Simulation summary

Compound	Case	Theory	Remark	Spin-up minus spin-down s-electron count in the atomic PAW sphere [electrons]	p contribution to the atom's net spin in its projector augmented-wave (PAW) sphere [electrons]	Local d spin magnetization in the PAW sphere [electrons]
amorphous form of InGaZnO4	Ga atom (neighbours O at 1.86, 1.86, 1.89 and 2.19 Å; H at 1.74 Å; nearest metal Zn at 3.03 Å; 1.74 Å from the defect) at an O vacancy holding one H (charge 0; as H on metal; the missing O was bonded to 2 In and 1 Zn; nearest metals In at 2.0 Å, In at 2.0 Å, Zn at 2.2 Å, Ga at 2.9 Å and Ga at 3.0 Å)	LAK on r²SCAN geometries	a learned potential made the glass; it may ionize in a larger cell; this form is never the stable one in HSE06	0.004	0.010	0.004